Calculated properties

[HSE06 hybrid DFT] orthorhombic ordered Cs0.75Li0.25Pb (Cmcm, no. 63): calculated minimum direct band gap = 0.90 eV
[PBEsol+DMFT at 600 K with a fixed double counting, paramagnetic] FeBe3 (I4/mmm), double counting: fixed, kelvin: 600: energy gap from paramagnetic DMFT = 0.0 eV, mass renormalisation factor within DMFT = 2.6, Sommerfeld constant per formula unit calculated within DMFT = 25.2 mJ/(mol K²), maximum persistent local magnetic moment along one axis in the paramagnetic state (DMFT) = 0.8 μ_B, largest instantaneous local magnetic moment along one axis from DMFT = 1.68 μ_B
[r2SCAN+U] LiCrVO3 (C2/m): calculated density = 4.81 g/cm³
[r2SCAN meta-GGA] monoclinic Li2PbO3 (C2/c, no. 15): average volume per atom = 11 Å³/atom